[HSE06] rocksalt MgO, Rh replacing Mg, in its lowest form at each charge (remark: not checked against measurements): change in formation energy at a hydrostatic volume change of -1.5% (charge +1, Fermi level at the valence band top) = 12 meV, change in formation energy at a hydrostatic volume change of +1.5% (charge +1, Fermi level at the valence band top) = -9 meV, change in formation energy at -2% biaxial strain in the (001) plane in the most favourable orientation (charge +1, Fermi level at the valence band top) = 86 meV, change in formation energy at +2% biaxial strain in the (001) plane in the most favourable orientation (charge +1, Fermi level at the valence band top) = 21 meV, change in formation energy at -1% strain under uniaxial stress along [110] in the most favourable orientation (charge +1, Fermi level at the valence band top) = 37 meV, change in formation energy at +1% strain under uniaxial stress along [110] in the most favourable orientation (charge +1, Fermi level at the valence band top) = 41 meV
[r2SCAN] amorphous indium-zinc oxide (5:1 In:Zn), O atom (bonded to 4 In; 3.32 Å from the defect) at an O vacancy holding one H (charge +1; as H on metal; the missing O was bonded to 3 In; nearest metals In at 2.0 Å, In at 2.0 Å, In at 2.2 Å, Zn at 3.3 Å and In at 3.6 Å) (remark: not checked against measurements; a learned potential made the glass; without the cell's charged background, about 0.2 eV higher per unit of positive charge; with the core hole its sign may differ): initial-state O 1s binding-energy shift (relative to its element's mean in the defect-free film) = 0.26 eV, initial-state O 1s binding-energy shift (relative to the same atom without the defect) = 0.06 eV
[transition-state theory on r2SCAN+rVV10] Si-rich hydrogenated amorphous silicon nitride (a-SiN:H, 13 at.% H, Si52N56H16 supercell), reaction Si-H + HCl → Si-Cl + H2 of one molecule with one Si-H bond, at one 1.5 Å bond picked for a low transition state and for a low product, with the attacked Si bonded to 1 H, 2 N and 1 Si, and the leaving H to 1 Si (remark: not checked against measurements; the glass is a bond-switching model; may be several orders of magnitude too high; no tunnelling or back reaction): log10 of the rate constant in s⁻¹ (once the molecule is beside the bond, 25 °C) = 4.2, log10 of the rate per bond in s⁻¹ (in equilibrium with the gas at 1 bar, 25 °C) = 3.0
[harmonic transition-state theory on rev-vdW-DF2] the reaction SiHCl3* → SiHCl2* + Cl* on Si-terminated tetragonal MoSi2(112) precovered with 8.1 CO per nm², 1.24 nm² cell (remark: this method missed its lab check on clean surfaces' barriers; the layer has a lower arrangement that the search missed; the barrier may be too high, as the path starts above the reactants' lowest state; the surface itself rearranges; counts from the reactant's rearranged layer; the top may be too high, as its layer is in a higher form than the reactant's; may include a further rebuilding of the surface; a lower path, on which other bonds change too, may exist; may be too fast, as any rise to the separated fragments isn't counted): log10 of the reaction probability per collision from the gas (300 °C, if the layer doesn't block it) = -15.0